| formula | space group | case | theory | remark | highest phonon wavenumber at q = 0 (without LO–TO splitting) [1/cm] |
|---|---|---|---|---|---|
| ordered RbMgAs0.5Sb0.5 | P4mm | - | PBEsol | without LO-TO splitting | 272 |
| ordered Ba0.5Ca0.5Sr2InO | I4/mmm | shear strain of +2.25% between the [001] and [100] directions | r²SCAN | without LO-TO splitting | 303 |
| Cl1 La1 Te1 | P6_3mc | - | PET-OMAD-S+D3(BJ) (machine-learned potential) | without LO-TO splitting | 183 |
| Sb1 Sc1 Se1 | P4/nmm | - | LDA | without LO-TO splitting | 263 |
| Ni2 Rh3 | C2/m | - | PBEsol | without LO-TO splitting | 251 |
| F | Fmmm | pressure: 3 GPa | LDA | without LO-TO splitting | 897 |
| HfCrPt4 | Pmmm | - | PBEsol | not the ground state; without LO-TO splitting | 209 |
| PbAt2 | P63mc | +1.2% uniaxial strain along [11-20] | rVV10 | without LO-TO splitting | 105 |